Within r²SCAN, NbRhIn (Immm) is found to have a plasma frequency ωp of 4.01 eV, an rms band velocity at the Fermi level of 5.12 ×10⁵ m/s, an electrical resistivity times electron MFP of 16.9 ×10⁻¹⁶ Ω m², a minimum unscreened plasma frequency of 3.16 eV, a highest plasma frequency ωp in any direction of 5.14 eV and a ρ0λ along the best axis of 12.3 ×10⁻¹⁶ Ω m².